Computed values

Si(001)-(2×1) with SB steps having rebonded edges and H passivation away from the reaction site, reaction SiH3CH3(g) → SiH3* + CH3* (dissociative adsorption) at the two atoms of the upper terrace's last dimer (bare Si and bare Si), lateral cell area of 4.73 nm²; r2SCAN+rVV10 (remark: this method missed its lab check on barriers; a bare dimer is flat rather than buckled in some state); Ea (relative to the adsorbed state): 1.22 eV; apparent barrier referenced to separated reactants: 0.89 eV; reverse activation energy: 3.17 eV; overall activation energy, largest rise from any state to a later one: 1.22 eV
3-atom bismuth nucleus on the clean RuAl(110) surface, no chemical reaction with the support; RPBE (remark: the same calculation in r2SCAN+rVV10 missed its lab check; the heaped form may be barely stable, or a saddle); heaped or upright form energy, taken relative to the flat-lying form: 2.40 eV
wet-chemical oxidation of the Si-C bond in a SiOCH low-k dielectric (Si(OH)2F-CH3 cluster) by aqueous H2SO5, 3 extra waters included explicitly, relative to the preassociated etchant at 1 M, multistep oxidation path; r2SCAN-D4/SMD//B3LYP-D4 (remark: this method missed its lab check; the change with temperature is unreliable); lg(k/s⁻¹) per bond from Eyring theory at 80 °C and c(preassociated etchant) = 1 mol/L: -1.7; lg(k/s⁻¹) per bond from Eyring theory at 130 °C and c(preassociated etchant) = 1 mol/L: -1.1
Ta(NMe2)5 adsorbed on Ge(100)-(2×1), with one OH and one H on each dimer, and every OH on the same side of the row, coverage 0.78 per nm², reacted: split into TaC8H25N4O (with OH from the surface, unbound) and C2H6N (on Ge), 1 Ta-N bond opened; RPBE-D3//r2SCAN+rVV10 (remark: not checked against measurements; other products may be lower); adsorption energy with surface reaction, referenced to the gas-phase molecule (exothermic negative): -1.07 eV
a 4-atom W cluster on α-cristobalite SiO2(101) with 2.4 OSiMe3 and 2.4 OH per nm², unreacted with the surface; r2SCAN+rVV10 (remark: this method missed its lab check; may include a change of the surface itself; an atom lies within the surface; rests on an intact structure that is metastable against reacting with the surface; the flat form isn't level); heaped or upright form energy, taken relative to the flat-lying form: -0.67 eV
amorphous Ta2O5, reaction Ta-O + H2S → Ta-SH + H-O of one molecule with one Ta-O bond, at one 1.94 Å bond picked for a low product, with the attacked Ta bonded to 6 O, and the leaving O to 2 Ta at an angle of 133° to the bond; r2SCAN+rVV10 (remark: barely checked against measurements; a learned potential made the glass; other bonds change too; probably about 0.2 eV too low, to judge by coupled cluster on molecules; the search is unsure in glasses with a metal; includes the molecule's move from another atom, where it may react more easily; the attacked bond doesn't fully break; a higher saddle may lie on the way); activation energy Ea from the lowest-energy pre-reaction state at the bond: 3.58 eV
HCOOH* → HCO* + OH* on CH2CHCHCH2/Ru(0001) (CH2CHCHCH2 precoverage = 2.0 nm⁻²), lateral cell area: 1.02 nm²; harmonic transition-state theory on rev-vdW-DF2 (remark: this method missed its lab check on clean surfaces' barriers; any barrier to entering the layer is left out); common logarithm of the reaction probability per surface collision from the gas phase at 300 °C, layer blocking not included: -0.3
SiO2/Si0.5Ge0.5(001) strained to Si, Si dangling bond (backed by two Si and one Ge, a centre of the Pb family) near the interface, 0.9 Å into the Si0.5Ge0.5 from interface 1, total charge 0, reaction: Si• + HF → Si-F + H; RPBE (remark: one path at one site in one model; the released atom ends up bonded, not free; an end point may not be fully relaxed; not checked against measurements); initial-state energy relative to the isolated neutral dangling bond and gas-phase HF: 0.19 eV
β-Si3N4(0001) with 6.0 NH2 and 6.0 NH per nm², etch step (*N)2(*NH)Si(OCH3) + HF(g) + H2O(g) → (*N)2(*NH)SiF + CH3OH(g) + H2O(g) (HF replacing OCH3, with H2O as the proton's relay), 1.50 nm² cell; RPBE//r2SCAN+rVV10 (remark: not checked against measurements; a proton is already shared or passed in the adsorbed state); simultaneous adsorption energy of both reactant molecules (below zero when bound): -0.82 eV
InP in F-43m, No. 216, periodically ordered alloy containing 1 Ga_In per 8 In lattice sites, modeled as electrically neutral In7GaP8 in a F-43m cell; r²SCAN (remark: good to about 1 Å³); misfit volume per Ga solute atom with respect to the pure host: -11.6 Å^3
monoclinic Ga2O3, pair made of Li on the Ga site and an O vacancy (LiGa–VO), Ga site with 4 O neighbours at a mean 1.84 Å and O site with 3 Ga neighbours at a mean 1.91 Å, magnetic moment 2 μ_B at q = +2 and 1 μ_B at q = +1; HISS (remark: the host also self-traps holes; such values missed their lab check); optical ionization energy (vertical) for hole detrapping from charge +2: 2.75 eV
non-crystalline In–Ga–Zn oxide with [In]:[Ga]:[Zn] = 2:1:3, O atom (neighbours Zn at 2.04 Å (which has 5 O), In at 2.07 Å (4 O), In at 2.12 Å (5 O), Zn at 2.14 Å (5 O); 2.73 Å from the defect) at an O vacancy (charge 0; the missing O was bonded to 2 In and 1 Zn; nearest metals In at 1.7 Å, In at 2.2 Å, Zn at 2.4 Å, In at 3.0 Å and In at 3.1 Å); LAK on r2SCAN geometries (remark: such values missed their lab check; a learned potential made the glass; the sign means little, as η is near 1); ¹⁷O QCC (C_Q): -3.31 MHz; quadrupole asymmetry parameter η: 0.99
C_i in a supercell of m-HfO2(010) between TiN(001) electrode slabs with an added 7.5 O per nm², separation of 0.7 Å from the electrode's top atomic plane facing interface 1, areal concentration 9.4×10¹³ cm⁻²; LAK (remark: one site in one model); defect-induced gain in Bader electrons of the electrode: 0.78; Q_Bader(C): 0.96 e
otherwise bare β2(2×4)-reconstructed InAs(001) surface, reaction CH3* + H* → CH4(g) (recombinative desorption) at a threefold atom at the trench's edge and the dimer atom that it bears (In-CH3 and As-H), lateral cell area of 2.96 nm²; r2SCAN+rVV10; d(C–H) at the TS (bond formed): 1.62 angstrom; d(In–C) at the TS (bond cleaved): 2.36 angstrom; d(As–H) at the TS (bond cleaved): 1.77 angstrom; lower bound on the imaginary frequency of the transition state: 1230 cm⁻¹
P substituting for Al at the Al3Sc(111)/Ti-terminated TiN(111) coincidence interface, one impurity atom per 0.87 nm², near-coincidence match of 1:4 surface cells, in-plane rotation 0°, misfit accommodated by straining TiN -3.4% and -3.4%; r²SCAN (remark: not checked against measurements; an idealized interface, with no sites tried inside the TiN; the conductor would break within itself first); free-surface segregation energy (substitutional, bulk Al3Sc reference, solute on the Al3Sc fracture face, negative = binding): -1.25 eV
non-crystalline In–Ga–Zn oxide with [In]:[Ga]:[Zn] = 1:4:1, O atom (bonded to 1 In and 2 Ga; 3.74 Å from the defect) at an O vacancy holding one H (charge -1; as H on metal; the missing O was bonded to 1 In and 2 Ga; nearest metals In at 1.8 Å, Ga at 1.8 Å, Ga at 2.4 Å, Ga at 3.2 Å and Ga at 3.3 Å); r²SCAN (remark: such values missed their lab check; a learned potential made the glass; metals trap two of the electrons, and in HSE06 such forms are almost never as stable as charge +1); ¹⁷O QCC (C_Q): 5.00 MHz; quadrupole asymmetry parameter η: 0.23
displacement of 2 H2O from [Hf(OH)2(H2O)6]²⁺(aq) by C7H6O3(aq) to form [Hf(C7H4O3)(H2O)6]²⁺(aq), ligand, in any protonation state: salicylate; ωB97M-V/SMD//B3LYP-D4 with no outer waters (remark: not checked against measurements, and ωB97M-V/SMD's mean absolute error on binding constants is 9.3 log units); log Keq at 25 °C: 5.3; ΔG° of reaction at 25 °C: -30.0 kJ mol⁻¹
reaction 5 Ti(CH3)Cl3(g) + 18 SiH3N(CH3)2(g) → Ti5Si3(s) + 18 CH3NCH2(g) + 15 SiH3Cl(g) + 11 H2(g) + 5 CH4(g); rev-vdW-DF2 (remark: this method missed its lab check, putting depositions too far uphill); electronic contribution to the reaction energy: 23.24 eV; Gibbs free energy of reaction at 200 °C and 1 bar partial pressure of each gas: 4.35 eV; Gibbs free energy of reaction at 300 °C and 1 bar partial pressure of each gas: 1.05 eV; Gibbs free energy of reaction at 400 °C and 1 bar partial pressure of each gas: -2.28 eV
amorphous GaZnO_x (Ga/Zn = 2/1), O atom (bonded to 2 Ga and 1 Zn at 1.81 to 2.00 Å), defect-free, melt-quenched sample 6; HSE06 on r2SCAN geometries (remark: such values missed their lab check; a learned potential made the glass); ¹⁷O QCC (C_Q): 4.93 MHz
reaction RhCp(CO)2* → RhCp(CO)* + CO* on Rh(100); RPBE//rev-vdW-DF2; transition-state energy referenced to the vapour-phase reactant: -1.52 eV
reaction AlH2(iPr-amd)* → AlH2* + iPr-amd* on Al-terminated Ni2Al3(10-11), iPr-amd: N,N'-diisopropylacetamidinate; RPBE//rev-vdW-DF2 (remark: this method puts whole depositions too far uphill); surface reaction energy ΔE, each adsorbate in its own cell: -0.86 eV
loss of one H atom from adsorbed (CH3)3CNH2 to the Mo(110) surface, leaving CH3C(CH2)(CH3)NH2* and H*, at a NH precoverage of 10.7 per nm², lateral cell area: 1.12 nm²; harmonic transition-state theory on rev-vdW-DF2 (remark: this method missed its lab check on clean surfaces' barriers; may be too fast, as any rise to the separated fragments isn't counted); log10 of the forward rate coefficient in s⁻¹ at 200 °C: 0.9; log10 of the forward rate coefficient in s⁻¹ at 300 °C: 2.8; log10 of the forward rate coefficient in s⁻¹ at 400 °C: 4.2; common logarithm of the reaction probability per surface collision from the gas phase at 300 °C, layer blocking not included: -9.9
amorphous SiOCN with 11 at.% H (Si40O40N18C10H14 model), reaction Si-N + H2S → Si-SH + H-N of one molecule with one Si-N bond, at one 1.74 Å bond picked for a low transition state, with the attacked Si bonded to 1 O, 1 N and 2 C, and the leaving N to 1 H and 2 Si at angles of 113° and 121° to the bond; rev-vdW-DF2 on r2SCAN+rVV10 geometries (remark: barely checked against measurements; the glass is a bond-switching model; probably about 0.2 eV too low, to judge by coupled cluster on molecules; the attacked bond doesn't fully break); ETS (vs. free gas + empty glass): 0.34 eV; activation energy Ea from the lowest-energy pre-reaction state at the bond: 0.72 eV
hydroxylated anatase TiO2 (001) facet with 4.7 singly coordinated OH groups per nm², C atom (bonded to H and 2 C; one of 4 alike) of intact adsorbed benzotriazole, at a coverage of 0.78/nm²; r2SCAN ΔSCF on r2SCAN+rVV10 geometries (remark: its lab check passed, but had no case like this; the real surface's full reconstruction is left out); C 1s BE (vs. E_vac of the adsorbate-free surface, one-point calibration to experiment): 290.54 eV
Pd2Si in P-62m, No. 189, Fe diffusing by the vacancy mechanism, on the Pd sublattice, in a pair with one Pd vacancy; RPBE on r2SCAN geometries (remark: not checked against measurements); solute–vacancy binding enthalpy at 0 K (positive when the pair is bound): 0.03 eV
polar Pca2₁ phase of HfO2 with 6.25 cat.% Y and H on 3.12% of anion sites, stress-free, one Hf30Y2O62H2 SQS, homogeneous ferroelectric reversal, oxygen shifting across the cation planes via the Pbcm phase; r2SCAN+rVV10 (remark: not checked against measurements); polarization switching barrier: 158.8 meV per formula unit; reaction energy of polarization switching, E_final − E_initial, without dopant rearrangement: -0.1 meV per formula unit; c-axis spontaneous polarization, half the polarization change on switching: 66.8 μC/cm²
wurtzite GaN in P6_3mc, No. 186, pair made of Cd on the Ga site and Sc on the Ga site (CdGa–ScGa), charge 0, spin 1/2, about Cs symmetry, nucleus: Sc with 4 N at 2.04 to 2.07 Å, part of the defect, 5.2 Å from the atom with the most spin; HSE (remark: transition-metal guests' couplings missed their lab check); a_iso(⁴⁵Sc): 6.72 MHz; b(⁴⁵Sc) (where A∥ = a + 2b): 1.90 MHz
H-covered AlN(0001)-2×2 with N adatoms, reaction B(C2H5)3(g) + H* → B(C2H5)2* + C2H6(g) (exchange with a surface group; the molecule's C atom bonds to the surface group's H atom, and the rest of the molecule stays on the surface) at a surface N adatom, lateral cell size 1.00 nm²; r2SCAN+rVV10 (remark: not checked against measurements); overall reaction energy ΔE (isolated reactants → isolated products): -1.28 eV; ΔE (separated reactants → adsorbed products, before desorption): -1.62 eV; energy cost of releasing the product molecule from the surface into the gas phase: 0.34 eV
reaction Cu(dmap)2* → Cu(CH3N(CH3)CH2C(CH3)O)(dmap)* + H* on Al-terminated θ-CuAl2(001) precovered with 21.9 Cu per nm², 1.83 nm² cell, dmap: 1-dimethylamino-2-propoxide; harmonic transition-state theory on RPBE//rev-vdW-DF2 (remark: the surface itself rearranges; a bond is so stretched that an adsorbate may be little more than its pieces; the layer has a lower arrangement that the search missed; the barrier may be far too high, as the path may not begin at the reactant's lowest pose; the layer rearranges into a lower form than its reference; the layer is metastable; may be too fast, as any rise to the separated fragments isn't counted); log10 of the forward rate coefficient in s⁻¹ at 200 °C: 2.6
MgZnO2(Pmc21):W_Mg 6.25%, 1.3×10²¹ cm⁻³, ordered alloy, periodic neutral dopants, undoped r2SCAN lattice parameters, site sym. m, w/o SOC; LAK on r2SCAN geometries (remark: not checked against measurements; another form is close in energy, and other methods may prefer it; the conduction band edge is ill-defined); energy change from undoped to doped crystal for the lowest majority-spin sublevel of the conduction band minimum: -0.872 eV; spectral weight of the lowest CBM-derived majority-spin level: 47 %; dopant-induced energy shift of the second-lowest level arising from conduction-band-edge splitting in the majority-spin channel: 0.559 eV; spectral weight of the second-lowest component of the split conduction band edge, spin majority: 50 %
fluorinated monoclinic HfO2(-111), with 18.3 F per nm², Zn atom (bonded to 2 C) of intact adsorbed ZnEt2, coverage 0.76 per nm²; HSE06 ΔSCF on r2SCAN+rVV10 geometries (remark: its lab check passed, but had no case like this; the surface is metastable, as it has a lower form; its calibration, in a metal, may not carry over; a bond of the surface opens); Zn 2p3/2 BE (vs. E_vac of the adsorbate-free surface, one-point calibration to experiment): 1028.11 eV
baddeleyite (ZrO2), Cd on the Zr site (CdZr), M_tot = 1 μ_B at q = +1, M_tot = 0 μ_B at q = 0; DD-r2SCAN (remark: the same atoms are lower as another defect; such values missed their lab check); structural relaxation energy of the q = +1 state from the atomic positions of the q = 0 state: 1.11 eV; Huang–Rhys factor S for relaxation in charge state +1 from the geometry of charge state 0: 28; effective phonon energy ħΩ in charge state +1, along the +1/0 configuration coordinate: 34 meV; structural relaxation energy of the q = 0 state from the atomic positions of the q = +1 state: 1.36 eV; Huang–Rhys factor S for relaxation in charge state 0 from the geometry of charge state +1: 32; effective phonon energy ħΩ in charge state 0, along the +1/0 configuration coordinate: 38 meV